formula, space group, system, functional, remark, result
naquite (FeSi), -, "Mo-on-Si substitution (MoSi), 1 of 16 replaced", DFT-r2SCAN, -, unit cell dimension a 4.455 Å; average distance from the dopant site to its 13 nearest neighbors 2.569 Å; relative variation of the volume per atom 3.555 %
tetragonal Mg3Cd3Zn2Se8, P-4, "neutral missing Se atom (VSe) (next to 2 Cd, 1 Mg and 1 Zn), vs. pure elements, 32 atoms/cell", PET-OMat-S (machine-learned potential), -, formation energy E_f 2.71 eV
monoclinic AgCrTiS4, P2, "neutral missing S atom (VS) (next to 2 Ag, 1 Cr and 2 Ti), vs. pure elements, 28 atoms/cell", GAM, doubtful: it includes the strain energy of another functional's geometry, formation energy E_f 0.79 eV
orthorhombic InAlS2(010) slab, Ima2, 9.0 Å slab, DFT-HSE06, -, average nearest-neighbor distance 2.325 Å; slab thickness between the outermost nuclei 7.450 Å; closest atom–atom distance 2.166 Å
CdGaAsSe, R3m, -, DFT-PBEsol, -, volume per atom 25.2 Å³/atom
trigonal WMoSe2Te2, P-3m1, "Nb-on-W substitution (NbW), 1 of 6 replaced", DFT (LDA), doubtful: it includes the strain energy of another functional's geometry, substitutional energy -1.42 eV
TiV2Cr, P4/mmm, "(110) surface, 6.2 Å film", r²SCAN+rVV10, -, electronic DOS in a window of about ±0.2 eV centered on the Fermi energy 1.153 states/eV per atom
tetragonal HfGeO4, I4_1/a, "Ir-on-Hf substitution (IrHf), 1 of 10 replaced", DFT-PBEsol, -, calculated largest spacing between adjacent energy levels near the Fermi level 2.185 eV; calculated gap between the highest occupied and lowest unoccupied levels 0.181 eV